{"formula": "gas-phase reaction AlMe(OH)2 → AlMe(OH) + OH", "xc": "PBE0-D3(BJ)", "initial-state Al-O bond length for the ligand that is lost [Å]": 1.699, "total Wiberg-Mayer bond order to the leaving ligand": 0.79, "relaxed stretching force constant of the bond being broken [N/m]": 392, "Σq_Bader over the atoms of the leaving ligand, reactant state [e]": -0.85, "bond snapping energy (electronic, unrelaxed fragments) [kJ/mol]": 530}
{"formula": "hydroxylated (-111) surface of monoclinic HfO2 with 2.3 terminal OH/nm² and 2.3 bridging OH/nm²", "case": "band of the umbrella of CH3 bonded to Si (3 modes per cell) at the reacting site after the step O-H* + SiMe3Cl → O-SiMe3* + HCl, 1.3 nm² surface cell", "xc": "r2SCAN+rVV10", "remark": "such values missed their lab check in r2SCAN+rVV10; the product may have lower forms", "lower end of the band's harmonic frequency range [cm^-1]": 1240, "harmonic vibrational frequency of the band's highest mode [cm^-1]": 1269, "harmonic IR band position for out-of-plane polarization [cm^-1]": 1268, "harmonic vibrational wavenumber for polarisation in the surface plane [cm^-1]": 1249}
{"formula": "B2 nickel monoaluminide", "sg": "Pm-3m", "experiment": "formation enthalpy = -0.629 eV/atom", "xc": "rev-vdW-DF2", "ΔEf [eV/atom]": -0.66}
{"formula": "amorphous In-Ga-Zn-O (In:Ga:Zn = 3:1:2)", "case": "In atom (neighbours O at 2.04, 2.07, 2.07, 2.19 and 2.39 Å; nearest metal Ga at 2.89 Å; 4.41 Å from the defect) at an O vacancy holding two H (charge +1; as two H on metals; the missing O was bonded to 2 In, 1 Ga and 1 Zn; nearest metals In at 2.1 Å, In at 2.1 Å, Ga at 2.3 Å, Zn at 2.8 Å and Ga at 3.3 Å)", "xc": "LAK on r2SCAN geometries", "remark": "a learned potential made the glass; the isotropic part lacks core polarization; this form is never the stable one in HSE06", "isotropic ¹¹⁵In HFCC [MHz]": 54.1, "¹¹⁵In A-tensor principal value (smallest by absolute value) [MHz]": 49.1, "¹¹⁵In hyperfine coupling tensor principal component (intermediate in magnitude) [MHz]": 49.5, "largest-magnitude principal value of the ¹¹⁵In hyperfine tensor [MHz]": 63.7}
{"formula": "a-InGaZnO4 (cooling rate 270 K/ps)", "case": "O atom (bonded to 1 In and 2 Zn at 1.91 to 2.07 Å), no defects, quench #4", "xc": "HSE06 on r2SCAN geometries", "remark": "such values missed their lab check; a learned potential made the glass", "nuclear quadrupole coupling constant C_Q of ¹⁷O [MHz]": 4.76}
{"formula": "free-standing ZrO2 slab (parent phase: polar orthorhombic Pca21, orientation: (010), cation layers: 6)", "case": "pristine surfaces, 2×1 in-plane supercell, bulk polarization along c", "xc": "r2SCAN+rVV10", "remark": "this method missed its lab check", "interlayer relaxation between cation layers 1 and 2 relative to the bulk (numbered from the surface, averaged over both faces) [%]": 3.8, "interlayer relaxation between cation layers 2 and 3 relative to the bulk (numbered from the surface, averaged over both faces) [%]": -0.7, "interlayer relaxation between cation layers 3 and 4 relative to the bulk (numbered from the surface, averaged over both faces) [%]": 0.5}
{"formula": "Ga0.75Sc0.25N (wurtzite), Al content 33.3% of cation sites", "case": "stress-free, single Ga20Al16Sc12N48 special quasirandom structure, lowest-barrier path found without constraints for polarization reversal in 48 formula units", "xc": "PBEsol", "remark": "not checked against measurements", "polarisation switching barrier [meV per formula unit]": 80.7}
{"formula": "Mo3Si(110) slab with one Hf atom substituted at the Mo site 0.6 Å below its Si-terminated surface", "xc": "r2SCAN+rVV10 on rescaled rev-vdW-DF2 geometries", "remark": "the same calculation in rev-vdW-DF2 missed its lab check on pure metals", "substitutional formation energy E_form (Hf supplied by solid hafnium, Mo removed to solid molybdenum) [eV]": -1.22, "segregation energy relative to the equivalent site 4.1 Å below the surface (negative if this site is favored) [eV]": -1.05}
{"formula": "gas-phase dissociative ionization e⁻ + Ge(OMe)3 → Ge(OMe)2⁺ (rearranged) + OCH3 + 2 e⁻", "xc": "B2GP-PLYP-D3(BJ)//ωB97X-D3(BJ)", "remark": "not checked against measurements", "thermochemical threshold at 0 K [eV]": 10.43}
{"formula": "amorphous SiO2 with a methylated surface, used as a model of SiOCH, having 2.8 Si-CH3 and 1.4 OH per square nanometer", "case": "inhibitor layer of trichloro(propyl)silane (bound by Si(nPr)Cl3 + H* → SiC3H7Cl2* + HCl), surface cell area 1.45 nm²", "xc": "optB88-vdW//r2SCAN+rVV10", "remark": "r2SCAN+rVV10 missed its lab check on layers' densities and losses; another form might fill its gaps; one patch of a glass that a learned potential made; the slab may have a lower form; this layer may not form", "number of molecules per unit area at saturation (until sites run out or further molecules gain over 0.6 eV less than the first) [molecules per nm²]": 0.7}
{"formula": "bare Ru(0001) surface", "case": "reaction [C4H9S]* + MoO2Cl2 → Cl* + [C4H9S]MoO2Cl* at a full inhibitor layer of butanethiol (bound by BuSH → C4H9S* + ½ H2; 5.7 per nm²), A = 1.57 nm², P = 10 Pa", "xc": "transition-state theory on optB88-vdW//r2SCAN+rVV10", "remark": "not checked against measurements; from a constrained structure, not a true saddle; the separated products may be too high; the top may be a constrained point on the way into the layer; with estimated vibrations", "log10 of the net rate per site in s⁻¹ at 250 °C, ignoring competing reactions": -20.3, "log10 of the net rate per site in s⁻¹ at 400 °C, ignoring competing reactions": -15.9, "log10 of the net rate per site in s⁻¹ at 550 °C, ignoring competing reactions": -13.0}
{"formula": "γ-TiAl(110) slab with one P-for-Al substitution 2.7 Å from its Al-terminated surface", "case": "orientation given in four-atom-cell notation", "xc": "BEEF-vdW on rescaled rev-vdW-DF2 geometries", "remark": "the same calculation in rev-vdW-DF2 missed its lab check on pure metals", "substitution energy of P for Al (P referenced to gas-phase PH3 minus 3/2 H2, Al to solid Al) [eV]": -0.43, "segregation energy relative to the equivalent site 5.5 Å below the surface (negative if this site is favored) [eV]": 0.09}
{"formula": "amorphous In-Ga-Zn-O (In:Ga:Zn = 5:1:6)", "case": "O atom (neighbours Ga at 1.83 Å (which has 4 O), In at 2.07 Å (5 O), In at 2.19 Å (6 O)), quenched sample no. 2, free of defects, convolved with a 1 eV broadening function, energies calibrated on the observed peak of ZnO", "xc": "r2SCAN with half a core hole", "remark": "not checked against measurements; a learned potential made the glass", "X-ray absorption cross-section σ at O K-edge peak 1 of 3 [Mb]": 1.00, "σ_peak (O K-edge, 2nd of 3 peaks) [Mb]": 0.91, "O K-edge absorption cross section at the 3rd of 3 peaks [Mb]": 0.72}
{"formula": "the gas-phase dissociative electron attachment e⁻ + Hf(EtCp)(NMe2)3 → Hf(EtCp)(NMe2)2 + NMe2⁻", "xc": "r2SCAN-D4//ωB97X-D3(BJ)", "remark": "not checked against measurements", "thermochemical threshold at 0 K [eV]": 3.22}
{"formula": "amorphous Al2O3 film surface carrying 7.2 fluorine atoms per nm²", "case": "reaction Al(hfac)2* + F* + Hhfac(g) → Al(hfac)3* + HF(g) at a top Al atom (originally bonded to 2 O and 2 F), 1.11 nm² supercell", "xc": "ωB97M-V//r2SCAN+rVV10", "remark": "not checked against measurements; a state may be metastable; crowded by its periodic images; one patch of a glass that a learned potential made; the surface is metastable, as it has a lower form", "energy of reaction for ligand uptake [eV]": 0.71}
{"formula": "gas-phase reaction Ta(iBu)Cl4 → TaCl4 + iBu", "xc": "a collision-limit estimate on CCSD(T)//PBE0-D3(BJ)", "remark": "not checked against measurements", "log10 of an upper bound on the high-pressure rate constant in s⁻¹ at 200 °C": -4.3, "log10 of an upper bound on the high-pressure rate constant in s⁻¹ at 300 °C": 0.0, "log10 of an upper bound on the high-pressure rate constant in s⁻¹ at 400 °C": 2.9}
{"formula": "bare C54 TiSi2(001) surface", "case": "tetrakis(dimethylamido)hafnium adsorbed on a full inhibitor layer of acetylacetone (enol) (bound by Hacac → C5H7O2* + H*; 2.6 per nm²), less one molecule per cell,, surface cell area 1.57 nm²", "xc": "r2SCAN+rVV10", "remark": "not checked against measurements; the slab has a lower form", "adsorption energy for molecular (undissociated) adsorption, negative if favourable [eV]": -2.41}
{"formula": "the gas-phase dissociative electron attachment e⁻ + VO2Cl → VO2 + Cl⁻", "xc": "PBE0-D3(BJ)//ωB97X-D3(BJ)", "remark": "not checked against measurements", "thermochemical threshold at 0 K [eV]": 0.65}
{"formula": "gaseous TiI3⁺", "case": "singlet, cation of: titanium triiodide", "xc": "ωB97X-D3(BJ)", "ω_harm (mode 1 of 6, numbered by increasing wavenumber) [cm^-1]": 63, "ω_harm (mode 2 of 6, numbered by increasing wavenumber) [cm^-1]": 63, "ω_harm (mode 3 of 6, numbered by increasing wavenumber) [cm^-1]": 64, "ω_harm (mode 4 of 6, numbered by increasing wavenumber) [cm^-1]": 266, "ω_harm (mode 5 of 6, numbered by increasing wavenumber) [cm^-1]": 405, "ω_harm (mode 6 of 6, numbered by increasing wavenumber) [cm^-1]": 405}
{"formula": "O atom loss from gaseous POCl3 to form PCl3", "xc": "PBE0-D3(BJ)//ωB97X-D3(BJ)", "remark": "not checked against measurements", "bond dissociation energy at 0 K [eV]": 5.15}
{"formula": "reactant complex of the gas-phase abstraction Pt(MeCp)(CH3)3 + H → Pt(MeCp)(CH2)(CH3)2 + H2", "case": "S = 1/2", "xc": "r2SCAN-D4//ωB97X-D3(BJ)", "remark": "not checked against measurements", "enthalpy at 298 K with respect to the infinitely separated reactants [kJ/mol]": -1.9}
{"formula": "three-step thermal ALD of CoAl with Co(CO)3(NO), Al(CH3)2Cl and H2 pulses, in that order, on CoAl(110) with mixed Al–Co termination", "case": "doses: 10 Pa for 2 s then 100 Pa for 10 s then 100 Pa for 10 s, with 5 s purges", "xc": "a mean-field microkinetic model on optB88-vdW//rev-vdW-DF2 (worse than guessing on published processes)", "remark": "this model missed its lab check; growth from the precursor alone may be false; the model has no sink for the precursor's carbon, so any that stays limits growth; saturation is unsure, as dense layers rebuild the surface", "minimum temperature of the ALD window, scanned from 50 to 400 °C [°C]": 275}
{"formula": "SiClOH adsorbed on Si-terminated Mo5Si3(110)", "xc": "RPBE//rev-vdW-DF2", "remark": "the same calculation in rev-vdW-DF2 missed its lab check", "ΔE_form (ref. H2O(g), SiH4(g), HCl(g), H2(g)) [eV]": -1.84}
{"formula": "ruthenium aluminide", "sg": "Pm-3m", "case": "carbon atoms inserted at random interstitial positions, 11.8 defects per 100 lattice sites, static lattice, directionally averaged", "xc": "r2SCAN + Kubo-Greenwood on PBEsol geometries", "remark": "not checked against measurements", "ρ_res [μΩ-cm]": 87.6, "residual resistivity per unit defect concentration [μΩ cm per % of sites]": 7.4}